{"formula": "polar orthorhombic (Pca21) Hf0.5Zr0.5O2", "case": "(011) film at +2% biaxial strain, one quasi-random Hf16Zr16O64 cell, uniform polarization reversal with the polar and spacer layers swapping roles", "xc": "r²SCAN", "remark": "the same calculation in r2SCAN+rVV10 missed its lab check; real films switch at far lower fields", "intrinsic coercive field from the maximum slope of the switching path, forward [MV/cm]": 12.3, "intrinsic coercive field from the maximum slope of the switching path, backward [MV/cm]": 12.7}
{"formula": "perovskite SrZrO₃ with 1 Sr replaced by Na and 1 O by F in a supercell of 8 formula units", "case": "lowest-energy ordering sampled, stress-free Pm structure, pseudocubic axes labeled so that a ≤ b ≤ c", "xc": "GGA-PBEsol", "remark": "not checked against measurements; includes local shifts around the defects", "mean Zr polar displacement along the a axis [angstrom]": 0.027, "average polar shift of Zr in the b direction [angstrom]": 0.010, "average polar displacement of Zr along c [angstrom]": 0.000}
{"formula": "bare Ta(110)", "case": "O atom (bonded to H and C, and to 2 Ta of the surface) of intact adsorbed HCOOH, coverage 0.81 per nm²", "xc": "PBEsol ΔSCF on r²SCAN+rVV10 geometries", "remark": "not checked against measurements", "O 1s BE shift (adsorbate-free surface WF added, ref. O bound to H and C in HCOOH gas) [eV]": -1.64}
{"formula": "gas-phase abstraction Hf(N(CH3)2)3Cp + OH → Hf(CH3NCH2)(N(CH3)2)2Cp + H2O", "xc": "r²SCAN-D4//ωB97X-D3(BJ)", "remark": "the same calculation in ωB97M-V missed its lab check on transition metals' reaction enthalpies", "ΔH_rxn at 298 K [kJ mol⁻¹]": -126.8}